Calculated properties

Q: What does DFT-PBEsol give for monoclinic cobalt zinc selenide CoZnSe2 in Cm (remark: doubtful)?
A: The N(E) within ~0.4 eV of EF is 0.622 states/eV per atom.

Task: estimate the DFT-PBEsol result for SrLa2Sn3O9 in P-3m1.
Answer: N(E) within ~0.4 eV of EF 0.443 states/eV per atom

Q: What does DFT-PBEsol give for Ti5V3Si8 in Cmmm (+1% uniaxial strain along [001])?
A: The N(E) within ~0.4 eV of EF is 0.693 states/eV per atom, the E_strain is 0.596 meV per atom and the uniaxial stress σ (positive in tension) is 1.328 GPa.

Q: What does GFN1-xTB (tight binding) give for Nb2S3Se in P-3m1 (P-3m1 order with 5% unlike pairs)?
A: The N(E) within ~0.4 eV of EF is 1.005 states/eV per atom and the relative energy taking the P3m1 atomic ordering with 20% unlike-species pairs as zero is 7.057 meV per atom.

Q: What does PBE+D3(BJ) give for hexagonal AlBP2 in P-6m2?
A: The N(E) within ~0.4 eV of EF is 0.327 states/eV per atom.

Task: estimate the DFT-PBE result for hexagonal strontium chromium nitride Sr3CrN3 in P63/m.
Answer: N(E) within ~0.4 eV of EF 0.271 states/eV per atom

Q: What does DFT-PBEsol give for orthorhombic chromium carbide Cr3C in Pnma?
A: The N(E) within ~0.4 eV of EF is 0.846 states/eV per atom.

Q: What does DFT (LDA) give for ThB12 in Fm-3m (+2.4% biaxial strain in the (111) plane, other dimensions held)?
A: The N(E) within ~0.4 eV of EF is 0.135 states/eV per atom, the E_strain is 18.35 meV per atom and the average in-plane stress (σxx + σyy)/2 (tensile > 0) is 14.28 GPa.

Q: What does DFT-PBE give for monoclinic Ga4Al2N3P3 in Cm (-1.5% biaxial strain parallel to (100))?
A: The N(E) within ~0.4 eV of EF is 0.026 states/eV per atom.

Q: What does DFT (r2SCAN) give for trigonal tin silicide SnSi11 in P3m1 (-2.25% biaxial strain parallel to (0001))?
A: The N(E) within ~0.4 eV of EF is 0.071 states/eV per atom, the E_strain is 15.30 meV per atom and the average in-plane stress (σxx + σyy)/2 (tensile > 0) is -5.310 GPa.

Task: estimate the DFT (LDA) result for TiMo2Ni9 in R3m (+1% uniaxial strain along [0001]).
Answer: N(E) within ~0.4 eV of EF 0.854 states/eV per atom

Q: What does DFT-PBE give for Ta3W3C5 in Cm (on the lattice of Hf3W3C5)?
A: The N(E) within ~0.4 eV of EF is 0.396 states/eV per atom.

Task: estimate the revPBE result for trigonal hafnium zirconium niobium nitride Hf2Zr3NbN6 in P3m1.
Answer: N(E) within ~0.4 eV of EF 0.281 states/eV per atom

Q: What does DFT-PBE give for SnWSe5 in Pmn21 (at 2.5 GPa)?
A: The N(E) within ~0.4 eV of EF is 0.532 states/eV per atom.

Q: What does DFT-PBE give for rhombohedral Hf2ZrGeSe8 in R3m?
A: The N(E) within ~0.4 eV of EF is 0.339 states/eV per atom.

Task: estimate the DFT-PBE result for spinel CoNi2S4 in Fd-3m (-1.2% biaxial strain parallel to (001)).
Answer: N(E) within ~0.4 eV of EF 0.500 states/eV per atom

Q: What does DFT-PBEsol give for TiWTa2 in C2/m (C2/m order with 67% unlike pairs)?
A: The N(E) within ~0.4 eV of EF is 1.250 states/eV per atom and the relative energy taking the C2/m atomic ordering with 44% unlike-species pairs as zero is -7.786 meV per atom.

Task: estimate the revPBE result for cubic zirconium boride ZrB12 in Fm-3m.
Answer: N(E) within ~0.4 eV of EF 0.099 states/eV per atom

Q: What does DFT (LDA) give for Pd (remark: doubtful)?
A: The N(E) within ~0.4 eV of EF is 1.583 states/eV per atom.

Task: estimate the DFT (LDA) result for tetragonal nickel oxide NiO in P4/nmm.
Answer: N(E) within ~0.4 eV of EF 0.894 states/eV per atom

Task: estimate the LDA (VWN) result for orthorhombic Mn-Fe-Ni compound MnFeNi2 in Pmmm (+2% biaxial strain parallel to (001)).
Answer: N(E) within ~0.4 eV of EF 1.061 states/eV per atom and maximum atom-resolved spin moment 2.698 μ_B

Task: estimate the DFT-PBE result for orthorhombic tantalum carbide Ta2C in Pbcn (using the Mo2C cell parameters).
Answer: N(E) within ~0.4 eV of EF 0.330 states/eV per atom

Q: What does RPBE give for orthorhombic Mn-Fe-Co-Pd compound MnFeCoPd in Pmm2 (using the MnFeCoNi cell parameters)?
A: The N(E) within ~0.4 eV of EF is 1.067 states/eV per atom and the maximum atom-resolved spin moment is 2.309 μ_B.

Q: What does DFT-PBE give for orthorhombic cadmium cobalt oxide CdCoO2 in Pmc21 (AFM, alternating (001) planes) (remark: doubtful)?
A: The N(E) within ~0.4 eV of EF is 0.408 states/eV per atom.